crystal	system	theory	remark	initial-state part of the W 4f7/2 shift (relative to W bonded to 6 F in gaseous WF6) [eV]
amorphous HfO2 with a surface fluorine density of 6.7 nm⁻²	W atom (bonded to 6 F, and to O of the surface) of intact adsorbed WF6, coverage 0.84 per nm²	r²SCAN ΔSCF on r²SCAN+rVV10 geometries	not checked against measurements; one small patch, and a learned potential made the glass; the surface is metastable, as it has a lower form; a bond of the surface opens; less sure for a transition metal in a compound	-1.10